Relaxed structures from a DFT study of a Si dangling bond (backed by three O) near the interface of nitrided SiO2 on Si0.75Ge0.25(110) strained to Si

They can include metastable forms and reference structures, such as a clean host or a free molecule. Learned potentials proposed many of the starting structures, and made any amorphous part.

A reaction's end (Ge24H5N8O68Si131, charge +1), relaxed in r2SCAN:
236
Lattice="10.8886 0 0 0 11.5491 0 -0.7137 -0.4219 31.6983" pbc="T T T"
Si 1.334 7.771 0.533
Si 2.505 5.639 0.696
Si 7.752 1.771 0.874
Si 6.677 7.495 0.907
Si 2.807 9.536 0.885
Si 6.539 11.338 0.931
Si 7.943 5.517 0.952
Si 7.954 9.453 1.022
Si 1.235 11.344 0.992
Si 2.344 1.874 1.092
Si 6.502 3.696 1.148
Si 1.069 3.839 1.117
Ge 10.784 7.605 2.623
Si 9.311 1.777 2.722
Si 3.775 5.719 2.747
Si 9.309 5.695 2.841
Si 3.786 1.74 2.945
Ge 5.299 7.535 2.866
Si 3.951 9.497 2.896
Si 9.337 9.511 2.897
Si 5.222 11.424 2.881
Si 10.711 11.412 2.889
Ge 5.094 3.739 3.003
Si 10.585 3.754 2.957
Si 7.944 1.805 4.685
Si 2.491 5.674 4.726
Si 1.13 7.569 4.728
Si 1.139 3.755 4.807
Si 6.62 3.751 4.836
Si 7.978 5.681 4.796
Ge 2.513 9.495 4.804
Ge 7.965 9.5 4.848
Si 6.585 11.456 4.792
Ge 2.462 1.783 4.892
Si 6.598 7.553 4.857
Si 1.089 11.408 4.855
Ge 9.28 1.788 6.691
Si 3.883 5.658 6.663
Si 9.321 5.695 6.722
Si 10.68 7.599 6.696
Ge 3.908 1.814 6.836
Si 5.28 3.763 6.76
Ge 10.696 3.759 6.771
Si 5.23 7.582 6.76
Si 3.896 9.509 6.767
Si 9.313 9.495 6.811
Si 5.276 11.41 6.762
Si 10.656 11.396 6.77
Ge 2.522 5.665 8.643
Si 1.141 7.611 8.643
Si 7.942 1.8 8.684
Si 1.157 3.714 8.73
Si 6.598 3.72 8.689
Ge 7.955 5.674 8.678
Si 6.567 7.611 8.706
Si 2.538 9.49 8.689
Si 7.96 9.504 8.734
Ge 1.15 11.431 8.715
Si 6.611 11.422 8.704
Si 2.52 1.826 8.774
Si 9.307 1.798 10.616
Si -0.188 3.69 10.646
Ge 5.232 3.74 10.642
Si 3.884 5.696 10.6
Si -0.169 7.636 10.618
Si 5.235 7.599 10.64
Si 3.847 9.478 10.646
Si -0.221 -0.116 10.673
Ge 5.226 -0.126 10.675
Si 3.839 1.811 10.705
Ge 9.369 5.67 10.659
Si 9.323 9.515 10.658
Si 7.946 1.799 12.54
Ge 2.489 5.678 12.53
Si 1.172 -0.121 12.577
Si 1.149 3.696 12.574
Si 6.6 3.699 12.587
Ge 7.939 5.671 12.635
Si 1.126 7.637 12.585
Si 6.554 7.606 12.583
Si 2.53 9.519 12.594
Ge 7.967 9.515 12.64
Si 6.587 -0.091 12.656
Si 2.526 1.789 12.655
Ge -0.171 -0.145 14.547
Ge 9.289 1.808 14.506
Si 5.236 3.674 14.483
Si -0.235 3.752 14.46
Ge 3.933 5.662 14.491
Si -0.216 7.603 14.531
Si 5.261 7.65 14.529
Si 3.903 9.563 14.521
Si 5.294 -0.111 14.643
Si 3.869 1.77 14.616
Si 9.342 5.676 14.567
Si 9.318 9.499 14.623
Si 1.112 3.735 16.343
Si 6.542 3.701 16.398
Si 2.502 5.605 16.373
Ge 1.279 7.628 16.401
Si 6.669 7.671 16.417
Si 2.427 1.822 16.508
Ge 7.936 1.797 16.534
Ge 7.913 5.651 16.502
Si 2.589 9.602 16.459
Si 1.11 -0.126 16.559
Si 8.077 9.525 16.631
Si 6.593 -0.188 16.669
Si 3.927 5.657 18.181
Si 5.23 7.578 18.214
Si 5.215 3.732 18.298
Si -0.151 3.787 18.286
Si 9.439 5.712 18.313
Si 3.751 1.799 18.439
Si 9.351 1.884 18.448
Si -0.009 7.523 18.361
Si -0.243 -0.06 18.533
Si 3.814 9.399 18.458
Si 5.087 -0.09 18.551
Si 9.481 9.399 18.596
O 0.978 3.994 19.499
O 6.336 4.018 19.518
H 8.499 1.951 19.669
O 3.203 5.865 19.652
O 5.983 7.465 19.678
O 2.76 8.93 19.661
O 0.732 0.228 19.833
O 9.067 5.942 19.937
N 0.661 7.113 19.976
O 8.628 9.054 19.98
O 5.64 0.424 20.08
N 3.167 1.441 20.111
Si 1.861 8.092 20.739
Si 1.671 1.062 20.839
Si 10.299 6.365 20.941
Si 4.625 1.305 21.04
Si 1.077 3.924 21.115
Si 6.005 4.057 21.108
Si 3.457 5.704 21.241
Si 5.934 7.151 21.255
O 4.973 2.856 21.353
O 0.898 2.358 21.484
N 5.2 5.567 21.54
Si 8.556 8.476 21.495
O 1.118 9.258 21.604
O 2.527 4.439 21.668
N -0.193 4.899 21.802
O 7.436 7.338 21.759
O 7.347 3.597 21.92
N 2.827 7.182 21.911
O 9.851 7.586 21.924
O 2.016 0.144 22.114
O 5.156 8.317 22.086
O 8.317 9.772 22.412
O 4.675 0.657 22.518
O 8.249 0.928 22.54
Si 1.73 10.245 22.717
Si 7.795 2.443 22.992
Si 3.817 8.152 22.975
Si 9.998 4.513 23.318
O 3.099 9.568 23.263
Si 8.052 11.047 23.34
O 9.164 3.13 23.588
O 9 5.7 23.801
Si 5.512 0.765 23.895
O 6.476 2.121 23.942
O 0.688 10.435 23.91
O 6.547 11.06 23.952
O 0.417 4.475 24.319
O 4.236 7.586 24.448
O 9.069 10.896 24.585
O 6.738 6.802 24.741
O 4.418 0.675 25.098
Si 8.195 6.236 25.085
Si -0.32 10.666 25.108
Si 5.309 6.986 25.496
Si 0.973 5.228 25.6
O 0.78 6.83 25.638
O 9.073 7.36 25.83
O 4.783 5.524 25.891
O 0.064 0.445 25.96
H 8.104 5.079 26.037
O 2.362 4.634 26.103
O -0.18 9.36 26.08
H 9.674 4.813 26.413
Si -0.361 7.793 26.373
Si 4.136 -0.08 26.502
O 4.965 10.103 26.507
O -0.283 4.738 26.736
Si 3.843 4.684 26.86
O 5.559 7.729 26.922
O 2.606 11.054 26.907
O 4.641 3.291 27.054
Si -0.426 0.774 27.46
O 8.974 0.153 27.598
Si 5.622 9.178 27.645
O 4.713 0.808 27.713
O -0.43 2.372 27.715
O 7.15 9.671 27.85
O -0.286 7.451 27.948
Si -0.146 3.857 28.194
Si 4.83 2.283 28.323
O 3.611 5.347 28.32
Si 1.908 10.725 28.35
O 0.625 0.141 28.513
O 1.328 4.195 28.63
O 1.481 9.183 28.586
Si 8.204 10.655 28.571
O 9.643 4.534 29.13
O 4.812 9.212 29.073
O 6.184 2.275 29.199
Si 0.686 7.888 29.18
O 9.353 9.728 29.222
O 3.614 2.706 29.283
Si 2.362 5.244 29.359
O 1.759 6.719 29.432
O 2.971 11.041 29.539
O 7.438 -0.01 29.68
O 8.579 2.4 29.962
Si 7.246 1.518 30.2
Si 4.005 10.001 30.265
Si 9.119 3.816 30.507
H 2.694 0.967 30.735
N -0.11 8.027 30.702
Si 3.42 3.091 30.847
Si 9.671 9.348 30.763
N 2.632 4.642 30.924
O 8.088 4.803 31.24
O 3.116 9.057 31.245
O 4.978 10.889 31.192
N 2.598 1.73 31.399
O -0.499 3.448 31.399
H 5.074 7.104 31.408
O 8.274 8.946 31.436
O 4.87 3.341 31.486
O -0.564 10.668 31.452

A reaction's end (Ge24H5N8O68Si131, charge +1), relaxed in r2SCAN:
236
Lattice="10.8886 0 0 0 11.5491 0 -0.7137 -0.4219 31.6983" pbc="T T T"
Si 1.337 7.775 0.53
Si 2.512 5.645 0.69
Si 7.755 1.779 0.87
Si 7.953 5.519 0.928
Si 6.681 7.497 0.9
Si 2.804 9.543 0.884
Si 6.542 11.347 0.93
Si 7.953 9.458 1.018
Si 1.235 11.353 0.988
Si 2.337 1.887 1.082
Si 6.505 3.705 1.14
Si 1.062 3.856 1.095
Ge 10.784 7.608 2.619
Si 9.311 1.782 2.718
Si 3.777 5.725 2.743
Si 9.308 5.697 2.829
Si 3.781 1.748 2.938
Si 10.587 3.759 2.944
Ge 5.303 7.539 2.861
Si 3.954 9.501 2.893
Si 9.338 9.515 2.893
Si 5.22 11.432 2.877
Si 10.711 11.417 2.886
Ge 5.096 3.745 2.996
Si 7.944 1.809 4.682
Si 2.492 5.676 4.723
Si 1.13 7.571 4.724
Si 1.139 3.759 4.799
Si 6.62 3.753 4.832
Si 7.979 5.684 4.787
Ge 2.515 9.498 4.801
Ge 7.965 9.504 4.844
Si 6.584 11.46 4.788
Ge 2.463 1.787 4.889
Si 6.599 7.555 4.854
Si 1.09 11.411 4.852
Ge 9.281 1.79 6.688
Si 3.883 5.659 6.661
Si 9.321 5.697 6.716
Si 10.68 7.6 6.693
Ge 3.908 1.815 6.834
Si 5.281 3.765 6.758
Ge 10.697 3.761 6.765
Si 5.231 7.583 6.758
Si 3.896 9.51 6.765
Si 9.313 9.497 6.808
Si 5.276 11.412 6.76
Si 10.657 11.398 6.767
Ge 2.522 5.665 8.642
Si 1.141 7.611 8.642
Si 7.943 1.8 8.682
Si 1.157 3.715 8.727
Si 6.598 3.72 8.687
Ge 7.955 5.674 8.674
Si 6.568 7.611 8.705
Si 2.539 9.49 8.689
Si 7.961 9.504 8.733
Ge 1.151 11.431 8.714
Si 6.612 11.422 8.703
Si 2.521 1.826 8.772
Si 9.307 1.797 10.616
Si -0.187 3.689 10.644
Ge 5.233 3.739 10.641
Si 3.885 5.695 10.6
Si -0.169 7.635 10.618
Si 5.236 7.598 10.642
Si 3.847 9.476 10.647
Si -0.22 -0.117 10.672
Ge 5.227 -0.127 10.675
Si 3.839 1.81 10.704
Ge 9.369 5.669 10.656
Si 9.323 9.514 10.658
Si 7.947 1.796 12.542
Ge 2.49 5.675 12.531
Si 1.172 -0.124 12.577
Si 1.149 3.694 12.573
Si 6.6 3.696 12.588
Ge 7.939 5.668 12.635
Si 1.126 7.635 12.587
Si 6.555 7.603 12.587
Si 2.531 9.516 12.596
Ge 7.968 9.512 12.643
Si 6.587 -0.094 12.658
Si 2.527 1.786 12.656
Ge -0.17 -0.149 14.549
Ge 9.29 1.804 14.508
Si -0.233 3.749 14.462
Si 5.236 3.67 14.485
Ge 3.933 5.658 14.494
Si -0.215 7.599 14.535
Si 5.263 7.646 14.535
Si 3.902 9.557 14.527
Si 5.293 -0.116 14.645
Si 3.869 1.766 14.619
Si 9.342 5.673 14.568
Si 9.319 9.495 14.627
Si 1.113 3.731 16.346
Si 6.542 3.695 16.401
Si 2.507 5.6 16.379
Ge 1.278 7.619 16.409
Si 6.667 7.666 16.427
Si 2.427 1.817 16.512
Ge 7.936 1.79 16.537
Ge 7.913 5.646 16.504
Si 2.588 9.594 16.466
Si 1.111 -0.132 16.561
Si 8.078 9.519 16.638
Si 6.592 -0.195 16.672
Si 3.932 5.652 18.19
Si 5.233 7.575 18.23
Si 5.219 3.726 18.303
Si -0.152 3.778 18.288
Si 9.433 5.701 18.32
Si 3.755 1.793 18.44
Si -0.013 7.509 18.369
Si -0.242 -0.07 18.534
Si 9.35 1.875 18.452
Si 3.808 9.391 18.469
Si 5.086 -0.098 18.554
Si 9.483 9.388 18.603
O 0.98 3.982 19.499
O 6.341 4.012 19.526
H 8.501 1.944 19.676
O 3.203 5.861 19.66
O 5.983 7.472 19.703
O 2.752 8.919 19.673
O 0.738 0.212 19.832
O 9.056 5.934 19.946
N 0.649 7.101 19.992
O 8.639 9.035 19.998
O 5.642 0.413 20.084
N 3.171 1.436 20.113
Si 1.854 8.079 20.75
Si 1.677 1.046 20.837
Si 4.628 1.294 21.043
Si 10.294 6.337 20.951
Si 1.079 3.904 21.114
Si 6.009 4.045 21.116
Si 3.453 5.69 21.249
Si 5.925 7.141 21.273
O 4.98 2.843 21.361
O 0.901 2.339 21.485
Si 8.559 8.456 21.506
N 5.2 5.555 21.551
O 1.105 9.238 21.619
O 2.526 4.423 21.667
N -0.205 4.866 21.801
O 7.428 7.324 21.796
O 7.353 3.587 21.932
N 2.822 7.167 21.919
O 9.835 7.542 21.96
O 2.032 0.121 22.104
O 5.152 8.297 22.125
O 8.324 9.737 22.445
O 4.68 0.646 22.521
O 8.246 0.901 22.528
Si 1.72 10.236 22.724
Si 7.804 2.417 22.987
Si 3.797 8.135 22.991
Si 10.055 4.441 23.335
O 3.079 9.549 23.285
Si 8.052 11.031 23.349
O 9.184 3.083 23.582
O 8.978 5.6 23.842
Si 5.513 0.753 23.899
O 6.491 2.103 23.945
O 0.667 10.455 23.899
O 6.543 11.042 23.952
O 0.474 4.47 24.287
O 4.217 7.568 24.471
O 9.06 10.892 24.601
O 6.716 6.8 24.729
Si 8.232 6.464 24.897
O 4.42 0.675 25.101
Si -0.322 10.675 25.119
Si 5.276 6.994 25.532
O 0.782 6.832 25.584
Si 0.921 5.192 25.655
O 4.844 5.514 25.939
O 9.067 7.371 25.853
O 0.067 0.446 25.966
O 2.392 4.665 26.063
H 7.576 4.984 26.114
O -0.183 9.344 26.057
H 8.312 5.026 26.326
Si -0.301 7.776 26.372
Si 4.131 -0.073 26.509
O 4.95 10.1 26.504
O -0.273 4.787 26.687
Si 3.827 4.675 26.861
O 5.594 7.749 26.923
O 2.601 11.071 26.911
O 4.643 3.286 27.051
Si -0.426 0.824 27.462
O 8.98 0.173 27.596
O 4.729 0.807 27.715
O -0.446 2.409 27.69
Si 5.629 9.205 27.654
O 7.155 9.701 27.838
O -0.273 7.461 27.944
Si -0.182 3.949 28.069
Si 4.836 2.285 28.326
O 3.591 5.334 28.32
Si 1.897 10.748 28.355
O 0.623 0.171 28.513
O 1.473 9.203 28.585
Si 8.215 10.679 28.57
O 1.282 4.192 28.666
O 9.606 4.558 29.077
O 4.817 9.225 29.075
O 6.197 2.288 29.192
Si 0.696 7.896 29.183
O 9.353 9.736 29.218
O 3.62 2.701 29.283
Si 2.328 5.233 29.351
O 1.771 6.733 29.432
O 2.97 11.053 29.539
O 7.442 0.001 29.682
O 8.598 2.403 29.965
Si 7.261 1.534 30.198
Si 4.002 10.014 30.267
Si 9.133 3.843 30.459
H 2.698 0.977 30.735
N -0.109 8.034 30.7
Si 3.421 3.101 30.844
Si 9.671 9.355 30.759
N 2.638 4.651 30.923
O 8.085 4.807 31.214
O 3.114 9.067 31.244
O 4.978 10.898 31.192
N 2.608 1.736 31.403
O -0.491 3.504 31.377
H 5.072 7.112 31.405
O 8.274 8.953 31.433
O -0.565 10.674 31.45
O 4.875 3.347 31.479

A reaction's end (Ge24H5N8O68Si131, charge +1), relaxed in HSE06:
236
Lattice="10.8886 0 0 0 11.5491 0 -0.7137 -0.4219 31.6983" pbc="T T T"
Si 1.339 7.774 0.547
Si 2.501 5.642 0.708
Si 7.741 1.765 0.885
Si 6.687 7.494 0.923
Si 2.81 9.537 0.901
Si 6.539 11.327 0.948
Si 7.945 5.514 0.961
Si 7.963 9.45 1.046
Si 1.242 11.346 1.014
Si 2.347 1.879 1.095
Si 1.066 3.842 1.125
Si 6.5 3.696 1.163
Ge 10.788 7.603 2.634
Si 9.306 1.775 2.727
Si 3.772 5.721 2.755
Si 9.311 5.693 2.849
Si 3.788 1.74 2.947
Ge 5.302 7.532 2.877
Si 3.955 9.495 2.91
Si 9.345 9.511 2.916
Si 5.221 11.423 2.892
Si 10.711 11.415 2.902
Ge 5.093 3.742 3.02
Si 10.583 3.751 2.966
Si 7.943 1.804 4.688
Si 2.491 5.672 4.733
Si 1.131 7.565 4.738
Si 1.14 3.755 4.811
Si 6.625 3.751 4.846
Si 7.981 5.68 4.801
Ge 2.513 9.494 4.813
Si 6.585 11.456 4.799
Ge 2.463 1.782 4.896
Si 6.6 7.549 4.868
Ge 7.965 9.5 4.859
Si 1.087 11.407 4.864
Ge 9.28 1.786 6.692
Si 3.886 5.655 6.664
Si 9.324 5.696 6.725
Si 10.68 7.599 6.701
Ge 3.912 1.813 6.84
Si 5.284 3.764 6.766
Ge 10.696 3.758 6.775
Si 5.231 7.58 6.766
Si 3.9 9.507 6.772
Si 9.314 9.493 6.819
Si 5.279 11.408 6.768
Si 10.655 11.394 6.776
Ge 2.522 5.665 8.642
Si 1.143 7.612 8.643
Si 7.942 1.799 8.684
Si 1.159 3.713 8.734
Si 6.6 3.718 8.692
Ge 7.956 5.675 8.679
Si 6.568 7.612 8.708
Si 2.541 9.488 8.691
Si 7.961 9.503 8.738
Ge 1.153 11.429 8.718
Si 6.614 11.421 8.706
Si 2.521 1.826 8.776
Si 9.308 1.797 10.612
Si -0.186 3.687 10.646
Ge 5.231 3.74 10.642
Si 3.885 5.699 10.598
Si -0.166 7.639 10.616
Si 5.236 7.599 10.639
Si 3.847 9.475 10.645
Si -0.221 -0.116 10.673
Ge 5.225 -0.127 10.675
Si 3.838 1.811 10.705
Ge 9.374 5.671 10.658
Si 9.325 9.516 10.657
Si 7.948 1.799 12.532
Ge 2.487 5.68 12.526
Si 1.175 -0.121 12.572
Si 1.151 3.695 12.571
Si 6.603 3.697 12.585
Ge 7.941 5.671 12.633
Si 1.125 7.641 12.582
Si 6.555 7.606 12.579
Si 2.531 9.52 12.589
Ge 7.967 9.517 12.636
Si 6.588 -0.088 12.654
Si 2.527 1.788 12.654
Ge -0.168 -0.145 14.541
Ge 9.291 1.809 14.496
Si 5.238 3.673 14.476
Si -0.231 3.754 14.456
Ge 3.937 5.663 14.483
Si -0.217 7.605 14.525
Si 5.263 7.654 14.521
Si 3.905 9.566 14.511
Si 5.295 -0.11 14.637
Si 3.872 1.77 14.61
Si 9.346 5.677 14.563
Si 9.318 9.5 14.617
Si 1.118 3.734 16.336
Si 6.54 3.701 16.392
Si 2.503 5.605 16.361
Ge 1.284 7.631 16.39
Si 6.671 7.676 16.405
Si 2.591 9.607 16.446
Si 2.431 1.823 16.497
Ge 7.933 1.796 16.52
Ge 7.913 5.654 16.493
Si 1.116 -0.122 16.55
Si 8.076 9.529 16.622
Si 6.589 -0.189 16.661
Si 3.928 5.655 18.168
Si 5.226 7.579 18.196
Si 5.211 3.727 18.288
Si -0.152 3.79 18.273
Si 9.448 5.719 18.299
Si 3.75 1.795 18.431
Si 9.352 1.887 18.426
Si -0.005 7.529 18.353
Si 3.812 9.399 18.442
Si -0.239 -0.052 18.518
Si 5.081 -0.091 18.543
Si 9.485 9.405 18.58
O 0.957 3.996 19.499
O 6.327 4.011 19.506
O 3.203 5.867 19.635
O 2.759 8.931 19.641
H 8.507 1.949 19.65
O 5.969 7.469 19.66
O 0.72 0.249 19.825
O 9.082 5.939 19.922
N 0.664 7.121 19.965
O 8.632 9.066 19.96
O 5.628 0.418 20.071
N 3.163 1.435 20.097
Si 1.869 8.096 20.725
Si 1.667 1.069 20.831
Si 10.302 6.372 20.93
Si 4.619 1.304 21.029
Si 1.073 3.933 21.112
Si 5.995 4.053 21.093
Si 3.458 5.71 21.223
Si 5.932 7.151 21.233
O 4.96 2.856 21.33
O 0.91 2.368 21.482
N 5.199 5.567 21.517
Si 8.552 8.485 21.47
O 1.128 9.258 21.594
O 2.522 4.455 21.654
O 7.434 7.346 21.727
N -0.191 4.912 21.803
O 7.33 3.589 21.909
N 2.837 7.188 21.892
O 9.844 7.596 21.902
O 2.009 0.145 22.101
O 5.162 8.313 22.07
O 8.308 9.782 22.383
O 4.679 0.669 22.511
O 8.251 0.937 22.529
Si 1.737 10.245 22.705
Si 7.791 2.446 22.982
Si 3.825 8.155 22.957
O 3.108 9.571 23.24
Si 9.993 4.523 23.314
Si 8.056 11.051 23.318
O 9.154 3.142 23.57
O 8.997 5.705 23.806
Si 5.518 0.767 23.887
O 6.481 2.121 23.938
O 0.707 10.428 23.907
O 6.556 11.067 23.935
O 0.404 4.475 24.322
O 4.247 7.602 24.433
O 9.082 10.891 24.552
O 6.733 6.787 24.762
O 4.431 0.668 25.095
Si 8.187 6.215 25.096
Si -0.317 10.649 25.092
Si 5.3 6.999 25.496
Si 0.961 5.208 25.612
O 0.77 6.806 25.665
O 4.741 5.554 25.894
O 9.065 7.321 25.863
O 0.062 0.418 25.958
H 8.09 5.041 26.026
O -0.194 9.333 26.05
O 2.349 4.613 26.113
H 9.673 4.778 26.42
Si -0.371 7.776 26.383
Si 4.148 -0.069 26.507
O 5.012 10.14 26.542
O -0.29 4.704 26.743
Si 3.826 4.7 26.87
O 5.545 7.747 26.917
O 2.629 11.028 26.91
O 4.659 3.332 27.075
Si -0.417 0.748 27.46
O 8.986 0.126 27.606
O 4.682 0.852 27.707
O -0.427 2.344 27.725
Si 5.633 9.179 27.666
O 7.165 9.644 27.891
O -0.294 7.468 27.962
Si -0.152 3.83 28.203
Si 4.83 2.312 28.333
O 3.578 5.363 28.323
Si 1.928 10.708 28.351
O 0.645 0.123 28.502
O 1.315 4.18 28.649
O 1.492 9.172 28.596
Si 8.211 10.647 28.591
O 9.633 4.51 29.131
O 4.815 9.201 29.087
O 6.181 2.274 29.21
Si 0.68 7.891 29.194
O 3.621 2.738 29.296
O 9.36 9.734 29.257
Si 2.343 5.237 29.371
O 1.727 6.704 29.451
O 2.983 11.029 29.544
O 7.441 -0.002 29.68
O 8.569 2.401 29.993
Si 7.239 1.517 30.211
Si 4.009 9.99 30.278
Si 9.112 3.818 30.52
H 2.69 0.975 30.734
N -0.104 8.032 30.723
Si 9.678 9.351 30.793
Si 3.417 3.1 30.861
N 2.626 4.647 30.939
O 8.086 4.81 31.247
O 4.986 10.865 31.209
O 3.114 9.059 31.261
N 2.592 1.735 31.398
O -0.507 3.463 31.414
H 5.092 7.111 31.42
O 4.861 3.343 31.511
O 8.285 8.947 31.467
O -0.557 10.666 31.48

A reaction's end (Ge24H5N8O68Si131, charge +1), relaxed in HSE06:
236
Lattice="10.8886 0 0 0 11.5491 0 -0.7137 -0.4219 31.6983" pbc="T T T"
Si 1.342 7.78 0.546
Si 2.508 5.649 0.703
Si 7.743 1.775 0.883
Si 7.952 5.519 0.936
Si 6.69 7.499 0.918
Si 2.807 9.547 0.901
Si 6.542 11.337 0.948
Si 7.963 9.456 1.044
Si 1.24 11.356 1.011
Si 2.337 1.894 1.087
Si 1.058 3.861 1.105
Si 6.503 3.706 1.155
Ge 10.788 7.608 2.631
Si 9.306 1.783 2.725
Si 3.774 5.729 2.752
Si 9.309 5.698 2.836
Si 3.782 1.751 2.941
Ge 5.306 7.539 2.873
Si 3.958 9.502 2.907
Si 9.346 9.517 2.913
Si 5.217 11.434 2.889
Si 10.711 11.423 2.9
Ge 5.094 3.75 3.014
Si 10.584 3.759 2.954
Si 7.943 1.81 4.686
Si 2.493 5.678 4.73
Si 1.131 7.57 4.735
Si 1.139 3.761 4.803
Si 6.624 3.756 4.843
Si 7.982 5.685 4.793
Ge 2.514 9.499 4.811
Si 6.583 11.463 4.796
Ge 2.463 1.788 4.893
Si 6.601 7.554 4.865
Ge 7.964 9.506 4.856
Si 1.088 11.412 4.862
Ge 9.28 1.789 6.69
Si 3.886 5.659 6.663
Si 9.323 5.699 6.719
Si 10.68 7.602 6.699
Ge 3.912 1.817 6.838
Si 5.284 3.767 6.763
Ge 10.697 3.762 6.769
Si 5.231 7.583 6.764
Si 3.9 9.51 6.77
Si 9.314 9.496 6.817
Si 5.279 11.411 6.766
Si 10.656 11.397 6.774
Ge 2.522 5.666 8.641
Si 1.142 7.613 8.643
Si 7.943 1.8 8.683
Si 1.158 3.714 8.731
Si 6.6 3.719 8.69
Ge 7.956 5.676 8.675
Si 6.568 7.613 8.708
Si 2.541 9.488 8.69
Si 7.961 9.504 8.737
Ge 1.153 11.43 8.717
Si 6.614 11.421 8.705
Si 2.521 1.828 8.775
Si 9.308 1.795 10.612
Si -0.186 3.685 10.644
Ge 5.231 3.738 10.642
Si 3.885 5.697 10.598
Si -0.167 7.637 10.616
Si 5.236 7.597 10.641
Si 3.847 9.473 10.646
Si -0.22 -0.118 10.672
Ge 5.225 -0.129 10.674
Si 3.837 1.809 10.705
Ge 9.373 5.669 10.656
Si 9.325 9.514 10.658
Si 7.947 1.795 12.533
Ge 2.487 5.676 12.526
Si 1.174 -0.126 12.572
Si 1.15 3.691 12.571
Si 6.602 3.693 12.586
Ge 7.941 5.667 12.633
Si 1.124 7.637 12.584
Si 6.554 7.602 12.583
Si 2.531 9.515 12.591
Ge 7.968 9.512 12.639
Si 6.587 -0.093 12.655
Si 2.527 1.784 12.654
Ge -0.168 -0.152 14.543
Ge 9.291 1.802 14.498
Si -0.231 3.748 14.457
Si 5.237 3.666 14.479
Ge 3.937 5.656 14.485
Si -0.217 7.598 14.529
Si 5.262 7.647 14.527
Si 3.903 9.558 14.516
Si 5.293 -0.118 14.639
Si 3.871 1.763 14.612
Si 9.345 5.67 14.564
Si 9.318 9.493 14.621
Si 1.118 3.727 16.339
Si 6.54 3.693 16.394
Si 2.507 5.597 16.367
Ge 1.282 7.619 16.396
Si 6.669 7.668 16.414
Si 2.43 1.815 16.501
Ge 7.932 1.786 16.522
Ge 7.912 5.645 16.495
Si 2.59 9.596 16.452
Si 1.115 -0.132 16.552
Si 8.076 9.52 16.628
Si 6.587 -0.199 16.664
Si 3.931 5.648 18.175
Si 5.228 7.572 18.21
Si 5.213 3.718 18.292
Si -0.154 3.778 18.274
Si 9.442 5.705 18.306
Si 3.753 1.786 18.433
Si 9.351 1.874 18.429
Si -0.009 7.513 18.36
Si -0.239 -0.064 18.521
Si 5.08 -0.103 18.545
Si 3.805 9.388 18.451
Si 9.486 9.392 18.585
O 0.959 3.982 19.499
O 6.331 4.002 19.512
O 3.204 5.861 19.643
H 8.508 1.938 19.655
O 5.971 7.471 19.681
O 2.751 8.918 19.653
O 0.725 0.231 19.825
O 9.072 5.929 19.93
N 0.652 7.107 19.98
O 8.641 9.044 19.975
O 5.63 0.404 20.074
N 3.167 1.426 20.1
Si 1.862 8.081 20.735
Si 1.672 1.051 20.829
Si 10.297 6.345 20.938
Si 4.622 1.289 21.032
Si 1.076 3.913 21.11
Si 5.999 4.038 21.098
Si 3.455 5.694 21.229
Si 5.925 7.137 21.247
O 4.967 2.841 21.337
O 0.911 2.348 21.482
N 5.199 5.552 21.527
Si 8.554 8.463 21.479
O 1.118 9.237 21.61
O 2.522 4.436 21.653
N -0.201 4.88 21.802
O 7.427 7.329 21.761
O 7.337 3.578 21.918
N 2.833 7.172 21.9
O 9.829 7.553 21.935
O 2.021 0.123 22.095
O 5.16 8.291 22.104
O 8.312 9.747 22.411
O 4.686 0.655 22.515
O 8.25 0.91 22.518
Si 1.731 10.234 22.714
Si 7.8 2.421 22.976
Si 3.809 8.137 22.97
Si 10.051 4.453 23.332
O 3.097 9.552 23.256
Si 8.059 11.035 23.326
O 9.173 3.1 23.566
O 8.979 5.611 23.848
Si 5.521 0.755 23.891
O 6.495 2.104 23.94
O 0.698 10.439 23.907
O 6.556 11.05 23.938
O 0.462 4.471 24.292
O 4.234 7.585 24.453
O 9.08 10.882 24.562
O 6.716 6.781 24.755
Si 8.229 6.443 24.923
O 4.435 0.668 25.097
Si -0.314 10.656 25.105
Si 5.268 7.006 25.532
O 0.775 6.81 25.614
Si 0.91 5.172 25.668
O 4.803 5.541 25.942
O 9.063 7.339 25.885
O 0.064 0.421 25.964
O -0.197 9.319 26.034
O 2.378 4.641 26.076
H 7.591 4.961 26.095
H 8.325 5.013 26.321
Si -0.308 7.763 26.386
Si 4.145 -0.061 26.515
O 4.994 10.135 26.538
O -0.281 4.753 26.695
Si 3.81 4.69 26.873
O 5.582 7.766 26.919
O 2.624 11.049 26.914
O 4.66 3.326 27.074
Si -0.417 0.799 27.462
O 8.992 0.147 27.604
O 4.703 0.849 27.71
O -0.44 2.382 27.703
Si 5.639 9.206 27.675
O 7.168 9.677 27.879
O -0.278 7.476 27.961
Si -0.188 3.923 28.08
Si 4.836 2.313 28.337
O 3.561 5.35 28.325
Si 1.917 10.733 28.356
O 0.642 0.155 28.503
O 1.484 9.194 28.596
Si 8.222 10.672 28.591
O 1.267 4.186 28.686
O 9.593 4.535 29.078
O 4.82 9.214 29.09
O 6.192 2.287 29.207
Si 0.692 7.901 29.199
O 3.623 2.73 29.296
O 9.358 9.742 29.253
Si 2.31 5.229 29.365
O 1.745 6.723 29.456
O 2.983 11.042 29.543
O 7.446 0.011 29.683
O 8.587 2.405 30
Si 7.253 1.534 30.212
Si 4.006 10.003 30.281
Si 9.125 3.847 30.473
H 2.691 0.986 30.735
N -0.102 8.041 30.722
Si 9.678 9.359 30.79
Si 3.416 3.11 30.858
N 2.631 4.657 30.938
O 8.081 4.817 31.222
O 4.987 10.874 31.209
O 3.111 9.072 31.26
N 2.6 1.742 31.403
O -0.501 3.521 31.393
H 5.088 7.125 31.42
O 4.864 3.348 31.505
O 8.285 8.954 31.464
O -0.558 10.674 31.478
